Simulation summary

tetragonal HI2K (I4/mcm) by vdW-DF3-opt1 → elastic constant C13 7.85 GPa, elastic constant C33 16.27 GPa, elastic constant C44 4.52 GPa, Poisson's ratio (Hill average) 0.287, longitudinal speed of sound in a polycrystal 2.465 km/s, transverse speed of sound in a polycrystal 1.347 km/s
trigonal C2SiTi (P3m1) by DFT-PBEsol → elastic constant C13 136.4 GPa, elastic constant C33 187.7 GPa, elastic constant C44 71.76 GPa, Poisson's ratio (Hill average) 0.311, longitudinal speed of sound in a polycrystal 8.848 km/s, transverse speed of sound in a polycrystal 4.633 km/s
tetragonal FePt4Ni4 intermetallic (I4/mmm) by DFT (r2SCAN) → elastic constant C13 182.5 GPa, elastic constant C33 332.7 GPa, elastic constant C44 132.6 GPa, largest spin moment on one atom 3.363 μB, Poisson's ratio (Hill average) 0.308, longitudinal speed of sound in a polycrystal 4.925 km/s
hexagonal CdSeSnTe (P6_3mc) by rVV10 → elastic constant C13 11.74 GPa, elastic constant C33 37.88 GPa, elastic constant C44 3.70 GPa, Poisson's ratio (Hill average) 0.342
MoRh2Cu (I4/mmm) by DFT (r2SCAN) → elastic constant C13 218.3 GPa, elastic constant C33 380.7 GPa, elastic constant C44 130.8 GPa, Poisson's ratio (Hill average) 0.322, longitudinal speed of sound in a polycrystal 6.019 km/s, transverse speed of sound in a polycrystal 3.083 km/s
tetragonal BeCdGe2P4 (I-4) by DFT-PBEsol → elastic constant C13 58.57 GPa, elastic constant C33 127.6 GPa, elastic constant C44 61.29 GPa, Poisson's ratio (Hill average) 0.252, longitudinal speed of sound in a polycrystal 5.919 km/s, transverse speed of sound in a polycrystal 3.410 km/s
trigonal K4SSe3 (P3m1) by DFT-PBEsol → elastic constant C13 8.16 GPa, elastic constant C33 19.33 GPa, elastic constant C44 10.09 GPa, Poisson's ratio (Hill average) 0.261, longitudinal speed of sound in a polycrystal 3.238 km/s, transverse speed of sound in a polycrystal 1.843 km/s
tetragonal TaRh2Zn intermetallic (P4/mmm) by hybrid DFT (HSE06) → elastic constant C13 173.5 GPa, elastic constant C33 235.2 GPa, elastic constant C44 67.30 GPa, Poisson's ratio (Hill average) 0.376, longitudinal speed of sound in a polycrystal 4.498 km/s, transverse speed of sound in a polycrystal 2.007 km/s
trigonal SeTeZn2 (P3m1) by SG4 → elastic constant C13 33.62 GPa, elastic constant C33 107.9 GPa, elastic constant C44 19.90 GPa, Poisson's ratio (Hill average) 0.313, longitudinal speed of sound in a polycrystal 3.974 km/s, transverse speed of sound in a polycrystal 2.075 km/s
tetragonal BaSr2Mg intermetallic (P4mm) by DFT-PBEsol → elastic constant C13 12.34 GPa, elastic constant C33 17.08 GPa, elastic constant C44 13.81 GPa, Drude plasma energy (mean over directions) 2.434 eV, Drude plasma energy (in the basal plane) 2.525 eV, Drude plasma energy (along c) 2.243 eV
rhombohedral calcium magnesium selenide (Ca4MgSe5) (R-3m) by DFT-PBEsol → elastic constant C13 34.84 GPa, elastic constant C33 93.90 GPa, elastic constant C44 40.70 GPa, Poisson's ratio (Hill average) 0.237, longitudinal speed of sound in a polycrystal 5.027 km/s, transverse speed of sound in a polycrystal 2.953 km/s
PtCuZn (I4mm) by DFT-PBEsol → elastic constant C13 174.5 GPa, elastic constant C33 186.3 GPa, elastic constant C44 109.2 GPa, Drude plasma energy (mean over directions) 6.618 eV, Drude plasma energy (in the basal plane) 6.344 eV, Drude plasma energy (along c) 7.135 eV
rhombohedral scandium gallium aluminum nitride (Sc2GaAl2N5) (R-3m) by DFT-PBEsol → elastic constant C13 89.90 GPa, elastic constant C33 524.2 GPa, elastic constant C44 147.3 GPa, Poisson's ratio (Hill average) 0.215, longitudinal speed of sound in a polycrystal 9.588 km/s, transverse speed of sound in a polycrystal 5.775 km/s
tetragonal titanium niobium molybdenum germanide (TiNbMoGe) (P4mm) by DFT-PBEsol → elastic constant C13 126.9 GPa, elastic constant C33 322.2 GPa, elastic constant C44 91.30 GPa, Drude plasma energy (mean over directions) 4.376 eV, Drude plasma energy (in the basal plane) 4.658 eV, Drude plasma energy (along c) 3.750 eV
Mg2AgInTe4 (I-42m) by DFT-PBEsol → elastic constant C13 34.25 GPa, elastic constant C33 48.75 GPa, elastic constant C44 17.18 GPa, Poisson's ratio (Hill average) 0.357, longitudinal speed of sound in a polycrystal 3.397 km/s, transverse speed of sound in a polycrystal 1.602 km/s
RuSi (P4/nmm) by DFT (r2SCAN) → elastic constant C13 134.0 GPa, elastic constant C33 344.6 GPa, elastic constant C44 87.57 GPa, Poisson's ratio (Hill average) 0.324